Simulation summary

crystal & case & theory & remark & result \\
\hline
bare amorphous HfO$_{2}$ surface & reaction [C6H6N]* + Ru(tmm)(CO)3 → [C6H6N]Ru(tmm)(CO)2* + CO (Ru(tmm)(CO)3 = tricarbonyl(trimethylenemethane)ruthenium) at a full inhibitor layer of aniline (bound by aniline → C6H6N* + H*; 1.7 per nm²), 10 Pa gas pressure, 1.19 nm² cell & transition-state theory on ωB97M-V//r²SCAN+rVV10 & not checked against measurements; an unconfirmed saddle; one patch of a glass that a learned potential made; with estimated vibrations & log10 of the rate constant of the reaction from the adsorbed state in s⁻¹ (250 °C) -7.2 \\
bare TiN(100) surface & reaction [C8H17O3P]H* + MoO2Cl2 → [C8H17O3P]MoOCl2(OH)* at a full inhibitor layer of octylphosphonic acid (bound by OctPO3H2 → PC8H18O3* + ½ H2; 5.0 per nm²), less one molecule per cell,, lateral cell area: 1.78 nm² & rev-vdW-DF2//r²SCAN+rVV10 & not checked against measurements; a higher saddle may lie on the way; its electronic state is in doubt; the top may be a constrained point on the way into the layer & transition-state energy (relative to the separated reactants) 0.19 eV \\